Computed values

the Dy-Yb-Mg-Cd compound DyYbMg4Cd2 [P-4m2] was studied in PBEsol, Reuss's bound at 300 K, where its Reuss-averaged bulk modulus at 300 K (PBEsol) equals 43.4 GPa.
Within r2SCAN, AlAsCdGe3SSi3 [Cm] is found to have a net spin moment of 0.00 Bohr magnetons per atom.
Within HSE06, Na2Cd3SnO6 [P3112] is found to have a calculated band gap of 2.26 eV.
The (10-10) surface of CdBe5Se6 [P31m] was studied in r2SCAN, where its VBM depth below vacuum equals 6.36 eV.
beryllium telluride [P42/mnm] was studied in r2SCAN+rVV10, where its E_f equals -0.38 eV atom⁻¹.
Within HSE06, Mg6O8Si [Fm-3m] is found to have a V/N of 9.5 A^3/atom.
Within r2SCAN, O12PbSnTi2W2 [C2] is found to have a V/N of 12.3 A^3/atom.
Within r2SCAN+rVV10, the (010) surface of As2S [Cmcm] is found to have an E_surf of 0.13 J m-2.
Within r2SCAN+U, potassium dysprosium copper oxide (KDy2CuO4) [P63/mmc] is found to have a V/N of 15.7 A^3/atom.
Within r2SCAN, Al3N13O3Si9 [P63/m] is found to have a calculated band gap of 3.99 eV.
Within PBEsol, thorium iron antimonide (ThFe4Sb12) [Im-3] is found to have a net spin moment of 0.00 Bohr magnetons per atom.
Se6Si2SnZr [C2] was studied in G0W0@r2SCAN, with spin-orbit coupling where it matters, averaged at 300 K, over all directions, where its average hole effective mass (G0W0) equals 0.79 m0.